The recoil ejection of AlCl from the surface of initially bare Al(111), then modified (added Cl: 7.3 per nm²) (kick along the outward normal to the group fragment of 1 Al and 1 Cl as a whole with ligands that it shared with its neighbours, which has 8 Al-Al and 1 Cl-Al bonds to the surface and whose Al lies 5.72 Å below the highest atom, 0.83 nm² cell at 0 K, one trajectory after a recoil of 3.503 eV) was studied in r²SCAN molecular dynamics, where its rise of the fragment of 1 Al and 1 Cl (at 171.07 fs) equals 3.52 Å, its rise of the fragment of 1 Al and 1 Cl (at 221.72 fs) equals 4.02 Å, its rise of the fragment of 1 Al and 1 Cl (at 284.05 fs) equals 4.52 Å and its rise of the fragment of 1 Al and 1 Cl (at 346.38 fs) equals 5.00 Å.